Computed values

Q: What does r2SCAN+rVV10 give for antifluorite Ir2P(100) deposited on cubic YIr2(100)?
A: The work of interfacial separation is 4.28 J/m^2, the shortest nearest-neighbour distance across the interface is 2.63 Å and the Φ(Ir2P) − Φ(YIr2) is 1.99 eV.

Q: What does r2SCAN+rVV10 give for Ni(001) on OsO2(110) (rutile structure)?
A: The work of separation (WoS) is 2.81 J/m^2, the work of adhesion (capped at twice the metal surface energy) is 2.81 J/m^2, the angle of contact is 92 degrees and the interfacial spacing d is 1.34 Å.

Q: What does r2SCAN+rVV10 give for rhombohedral B13C2(01-15) deposited on rock-salt MgO(100) (remark: this method failed a lab check: work of separation)?
A: The work of interfacial separation is 1.32 J/m^2.

Q: What does r2SCAN+rVV10 give for Pm-3m FeNi3(110) on F-43m BeSe(110) (remark: this method failed a lab check: work of separation)?
A: The work of interfacial separation is 1.72 J/m^2.

Task: estimate the r2SCAN+rVV10 result for tetragonal CuAl2(110) deposited on bcc W(110).
Answer: work of interfacial separation 4.17 J/m^2, shortest nearest-neighbour distance across the interface 2.61 Å and Φ(CuAl2) − Φ(W) -0.52 eV

Task: estimate the r2SCAN+rVV10 result for P63/mmc Tl(10-10) on F-43m AlP(110) (remark: this method failed a lab check: work of separation).
Answer: work of interfacial separation 0.58 J/m^2

Task: estimate the r2SCAN+rVV10 result for fluorite CaF2(111) deposited on trigonal La2O3(0001).
Answer: work of interfacial separation 1.46 J/m^2, shortest nearest-neighbour distance across the interface 2.43 Å and interface dipole Δ 0.60 eV

Q: What does r2SCAN+rVV10 give for P43212 ZnP2(001) on Ia-3 Sc2O3(100)?
A: The work of interfacial separation is 0.93 J/m^2, the shortest nearest-neighbour distance across the interface is 1.89 Å and the interface dipole Δ is 0.94 eV.

Q: What does r2SCAN+rVV10 give for P6/mmm YSi2(11-20) on P-3m1 TiS2(0001) (remark: this method failed a lab check: work of separation)?
A: The work of interfacial separation is 0.96 J/m^2.

Q: What does r2SCAN+rVV10 give for Fm-3m Al(110) on Ia-3 Sc2O3(110) (remark: this method failed a lab check: work of separation)?
A: The work of interfacial separation is 1.29 J/m^2.

Task: estimate the r2SCAN+rVV10 result for Td-TaIrTe4(001) deposited on hexagonal Ta4AlC3(0001).
Answer: work of interfacial separation 1.64 J/m^2, shortest nearest-neighbour distance across the interface 2.67 Å and Φ(TaIrTe4) − Φ(Ta4AlC3) -0.62 eV

Task: estimate the r2SCAN+rVV10 result for cubic MgSe(100) deposited on tetragonal SnO2(100).
Answer: work of interfacial separation 0.60 J/m^2, shortest nearest-neighbour distance across the interface 2.00 Å and interface dipole Δ -0.87 eV